Within HSE06, HfW3Cl10 (C2/m) is found to have a theoretical electronic band gap of 4.00 eV. Within HSE06, Na₅TlCo₂Hf₂V₆O₂₄ (C2) is found to have a theoretical electronic band gap of 3.64 eV.